According to r²SCAN, the argon interstitial in dititanium nitride (P4<sub>2</sub>/mnm, tetragonal) (another low-energy site, Ar with 8 Ti and 4 N neighbors, 1.93 Å from the nearest ideal Ti lattice position) (remark: rough, from a coarse k-mesh) has a relaxation volume of 12.9 Å3.

According to HISS, interstitial O near the SiO<sub>2</sub>/Al<sub>0.25</sub>Ga<sub>0.75</sub>N interfaces on both polar faces (2.4 Å into the Al0.25Ga0.75N from interface 2, the N face, (000-1), of Al0.25Ga0.75N against SiO2, bonded to 2 Al + 2 Ga at charge +2, bonded to 2 Al + 1 Ga at charge -2) (remark: one site in one model; a metastable level in HSE06; the same calculation in HSE06 missed its lab check) has a trap energy E<sub>T</sub> − E<sub>V</sub> for the 0/-1 transition, with respect to the Al<sub>0.25</sub>Ga<sub>0.75</sub>N valence band of 3.32 eV.

At the r²SCAN level, Ta solute in dipalladium silicide (P-62m, hexagonal) (chemical potentials bounded by the elemental phases or spontaneous vacancy formation, competing compounds not considered) (remark: not checked against measurements) shows an activation energy for interstitial diffusion at equilibrium under Pd-rich conditions, referenced to the most stable site of 4.07 eV and an activation energy for interstitial diffusion at equilibrium under Si-rich conditions, referenced to the most stable site of 3.68 eV.

According to ωB97X-D3(BJ), the gas-phase oxidative addition CoH(PF3)3 + H2 → CoH3(PF3)3 has a Hirshfeld partial charge on the Co atom of the first reactant of -0.18 e, a H-H bond length (reacting bond, second reactant) of 0.76 Å and a bond order (Mayer) of the second reactant's H-H bond involved in the reaction of 1.00.